V_O near the interfaces of a ZrO2/SiO2 bilayer on Si(001) (d = 0.1 Å on the amorphous ZrO2 side of interface 3 (second SiO2/ZrO2 interface), bonded to 1 Si and 2 Zr) was studied in HSE06 hybrid DFT (remark: one site in one model; shallow levels aren't counted; a lower structure may be missing), where its stable charge with the Fermi level at the VBM of Si equals 2 e and its stable charge with the Fermi level at the CBM of Si equals 0.00 e.

gaseous ZnCl(OAc) (name: (acetato)chlorozinc) was studied in binary-encounter-Bethe (BEB) theory on G0W0 levels//ωB97X-D3(BJ) (remark: not checked against measurements), where its electron-impact ionization rate coefficient (Maxwellian electrons, kT = 2 eV) equals 1.7e-16 m³/s, its electron-impact ionization rate coefficient (Maxwellian electrons, kT = 3 eV) equals 1.7e-15 m³/s, its electron-impact ionization rate coefficient (Maxwellian electrons, kT = 5 eV) equals 1.3e-14 m³/s and its electron-impact ionization rate coefficient (Maxwellian electrons, kT = 10 eV) equals 7.8e-14 m³/s.